DFT results

formula, symmetry, functional, result
Be4MgTe5, "I-4m2, #119", "the study of doping limits (r2SCAN+rVV10, against HSE06's band edges)", "lowest Fermi level attainable by p-type doping, referenced to the VBM -0.60 eV; n-type Fermi-level limit below EC 0.877 eV"
Ruddlesden–Popper NaO4SmTi, "P4/nmm, #129", "the study of doping limits (r2SCAN, against HSE06's band edges)", "lowest Fermi level attainable by p-type doping, referenced to the VBM 1.52 eV"
CuGaSe4Sn, "I-4, #82", "the study of doping limits (r2SCAN, against HSE06's band edges)", "lowest Fermi level attainable by p-type doping, referenced to the VBM 0.27 eV; n-type Fermi-level limit below EC 0.374 eV"
NaO8W2Y, "C2/m, #12", "the study of doping limits (r2SCAN, against HSE06's band edges)", "lowest Fermi level attainable by p-type doping, referenced to the VBM 1.78 eV; n-type Fermi-level limit below EC 0.70 eV"
Ag2GeMgSe4, "Pc, #7", "the study of doping limits (r2SCAN+rVV10, against HSE06's band edges)", "lowest Fermi level attainable by p-type doping, referenced to the VBM 0.35 eV; n-type Fermi-level limit below EC 0.517 eV"
Al5Sb3Te3, "P2221, #17", "the study of doping limits (r2SCAN+rVV10, against HSE06's band edges)", "lowest Fermi level attainable by p-type doping, referenced to the VBM 0.24 eV; n-type Fermi-level limit below EC 0.10 eV; doping limit (lesser of n-type and p-type) 0.10 eV"
orthorhombic antiperovskite Ba3OSi, -, "the study of doping limits (r2SCAN, against HSE06's band edges)", "lowest Fermi level attainable by p-type doping, referenced to the VBM -0.03 eV"
LiGe2N3, Imm2, "the study of doping limits (r2SCAN, against HSE06's band edges)", "lowest Fermi level attainable by p-type doping, referenced to the VBM 0.52 eV; n-type Fermi-level limit below EC 0.11 eV"